CoNiGa$_2$ (#123) (P4/mmm configuration, 33% heteroatomic pairs) was studied in vdW-DF (remark: doubtful: it includes the strain energy of another functional's geometry), where its relative energy taking the P4/mmm atomic ordering with 11% unlike-species pairs as zero equals 7.805 meV atom⁻¹.